DFT results

Ba6SbTe2I3 (space group C2/m)
functional: r2SCAN+rVV10
electronic density of states N(EF) with SO coupling: 0.38 per eV per atom

tetragonal PaI4Cl (space group I4/m)
functional: r2SCAN+rVV10
mh (∥ ab): 4.0 m_0
c-axis hole mass mh,c: 3.3 m_0

Hf3FeRu4 (space group P4/mmm)
functional: r2SCAN
minimum iron–ruthenium bond distance d_min: 2.67 angstrom
minimum hafnium–ruthenium bond distance d_min: 2.75 angstrom

trigonal ZnPtAsO6 (space group P-31c)
functional: r2SCAN
elastic stiffness constant C11: 342 GPa
elastic stiffness constant C12: 166 GPa
elastic stiffness constant C13: 93.6 GPa
elastic stiffness constant C33: 179 GPa
elastic stiffness constant C44: 49.6 GPa
elastic stiffness constant C15: -18.3 GPa

orthorhombic Zr2CuAu (space group Pmma)
functional: r2SCAN
volume-normalised absorption cross-section of a small spherical particle in water over 400–700 nm: 11 μm²/μm³
volume-normalised absorption cross-section of a small spherical particle in water over 700–1350 nm: 4.7 μm²/μm³

orthorhombic MnCuP (space group Pnma)
functional: r2SCAN
Mn 3d electron count per atom (filled states): 5.6
centre of gravity of the occupied Mn 3d states with respect to the Fermi energy: -3.54 eV
Cu 3d electron count per atom (filled states): 9.7
centre of gravity of the occupied Cu 3d states with respect to the Fermi energy: -4.10 eV
P 3p electron count per atom (filled states): 4.4
centre of gravity of the occupied P 3p states with respect to the Fermi energy: -4.86 eV

rhombohedral CaIn12Sn6 (space group R-3)
functional: r2SCAN
ΔEf: -0.01 eV atom⁻¹

trigonal KScGeBr6 (space group P-31c)
functional: r2SCAN+rVV10
conduction-band effective mass parallel to the ab plane: 32 m_0

cubic NiMn2Te4 (space group Fd-3m)
functional: r2SCAN
mean Bader atomic volume of nickel: 16.2 Å^3
mean Bader atomic volume of manganese: 12.8 Å^3
mean Bader atomic volume of tellurium: 33.4 Å^3

LiBa4U3O12 (space group Im-3m)
functional: HSE06
max abs(m) in U atomic spheres: 0.83 Bohr magnetons

Ba2ZnBi2 (space group Ibam)
functional: r2SCAN+rVV10
electron density-of-states effective mass: 0.89 m_0
effective density of states in the conduction band at 300 K: 2.1e+19 cm^-3
energy separation between the two lowest conduction bands: 0.23 eV
effective mass (holes): 0.49 m_0
DOS effective mass m*_DOS (holes): 0.83 m_0
effective valence band density of states (300 K): 1.9e+19 cm^-3

orthorhombic Zn2NI (space group Pnma)
functional: r2SCAN
Zn 3d electron count per atom (filled states): 9.9
occupied Zn 3d band center relative to the valence band maximum: -5.86 eV
N 2p electron count per atom (filled states): 4.8
occupied N 2p band center relative to the valence band maximum: -2.73 eV
I 5p electron count per atom (filled states): 5.7
occupied I 5p band center relative to the valence band maximum: -1.62 eV